Crystal  Symmetry  System  expt.  Functional  Energy of formation [eV per atom]
Ca3V2O8  R-3m  -  Ca3V2O8 (R3c): formation enthalpy = -3782.5 kJ/mol (298 K)  DFT-r2SCAN  -3.0
Pb2PdBr6  P2_1/c  -  -  r²SCAN+rVV10  -0.8
Ta7Ni7B2P5  Amm2  -  -  DFT-r2SCAN  -0.7
Na2BaSnTe4  I-42m  -  -  HSEsol  -1.0
AgFeCrF7  Cc  -  -  r²SCAN+rVV10  -2.5
CuMo2Cl7  P2_1/m  -  -  DFT-r2SCAN  -1.1
Cs2PdF4  C2/m  -  -  r²SCAN+rVV10  -2.4
LiMn2F6  Pc  -  -  r²SCAN+U  -2.9
Cu4Co5O9  Cm  -  -  r²SCAN+U  -1.0
Mn8Fe3Ni5  Pm-3m  -  -  DFT-r2SCAN  -0.1
RaCd2As2  I4/mmm  -  -  DFT-HSE06  -0.7
Lu2IrGe2  C2/m  -  -  DFT-r2SCAN  -1.0
YbCrTeO6  P2_12_12  -  -  r²SCAN+U  -2.1
Tl5O2I  P2_1/m  -  -  r²SCAN+rVV10  -0.7
Ta3MoSe2  P4mm  -  -  r²SCAN+rVV10  -0.5
ZrNbI5  P-1  -  -  r²SCAN+rVV10  -0.9
Tl2GeBr6  P-3m1  -  -  rev-vdW-DF2  -0.6
RhBS2  I-42d  -  -  r²SCAN+rVV10  -0.2
SrNiF5  P4_2/mmc  -  -  r²SCAN+U  -2.8
NbFeAs  Pnma  -  -  DFT-r2SCAN  -0.4
U5Si3C  P63/mcm  no spin  -  DFT-r2SCAN  -0.2
Tl2TeI2Cl4  I4/m  -  -  DFT-r2SCAN  -0.8
B2 PdBe  Pm-3m  -  -  DFT-PBE  -0.6
Ta3V2Ga3C  P6_3/mcm  -  -  DFT-PBE  -0.4
LaH3  P6_3cm  -  -  DFT-r2SCAN  -0.7
LaPtAl  I41md  -  -  DFT-r2SCAN  -1.0
AgMn3O6  P2/m  -  -  r²SCAN+U  -1.6
VCo3  Pm-3m  -  -  DFT-r2SCAN  0.0
NiC2N4H2  Pnnm  -  -  r²SCAN+rVV10  0.0
PH4Cl  F-43m  -  PH4Cl (phase not stated): formation enthalpy = -145.2 kJ/mol (298.15 K)  r²SCAN+D4  -0.3
RbTlPbS2  P21/m  -  -  r²SCAN+rVV10  -0.8
Au2Be  I4/mmm  -  -  DFT-r2SCAN  -0.1